Simulation summary

CdO, thin (101)-oriented layer, ~10 Å thick, outermost Cd replaced by Zn / HISS / EA 4.29 eV
(100) SrMg2O3 surface (No. 71), film thickness 10.0 Å / r2SCAN+D3(BJ)-ATM / EA 1.75 eV
CdSbI (No. 11), 2D slab, 2-layer-thick film / r2SCAN+D3(BJ) / EA 4.69 eV
(110) Rb2CdZn2O4 surface (No. 12), film thickness 6.5 Å / r2SCAN meta-GGA / EA 1.97 eV
(11-20) SrPtPoO6 surface (No. 149), film thickness 10.8 Å / HSE06 hybrid DFT / EA 5.37 eV
MgMn2O8 (No. 164), 2D slab, 2-layer-thick film / HSEsol / EA 6.53 eV
(110) Rb2KOCl surface (No. 63), film thickness 3.9 Å / HSE12s / EA 0.95 eV
(11-20) AcCuF6 surface (No. 166), film thickness 7.1 Å / r2SCAN meta-GGA / EA 7.61 eV
(010) PbSnSSe surface (No. 11), film thickness 8.4 Å / TPSS / EA 3.40 eV
CaPS3 (C2/m), sheet, 1 layer / HSE06+D3(BJ) / EA 3.88 eV
TiS2 (C2/m), sheet, 4 layers / r2SCAN-L / EA 5.80 eV
CaHSBr (P63mc), (11-20) surface, 8.7 Å film / GGA-PBEsol / EA 2.28 eV